Calculated properties

ordered In0.4Ga0.6N (R3m, No. 160), O on the N site (O_{N}) (site 2 of 5), x_O = 20% by GGA-PBEsol => lattice constant a 3.288 Å, lattice constant c 42.05 Å, mean distance from the doped site to its 4 nearest neighbours 2.150 Å, change in volume per atom 1.073 %
PtNi5 (Pmmm, No. 47), (110) facet, film 4.2 angstroms in thickness by EAM (force field) => surface energy 2.08 J/m²
orthorhombic PtSi (Pnma, No. 62), (001) facet, film 5.9 angstroms in thickness by GGA-PBEsol => mean distance to the nearest neighbour 2.405 Å, distance between the film's outermost nuclei 4.838 Å, shortest distance between two atoms 2.382 Å
Rb2S3 (Cmc21, No. 36), (100) facet, film 11.0 angstroms in thickness by PET-OMAD-S (machine-learned potential) => surface energy 0.22 J/m²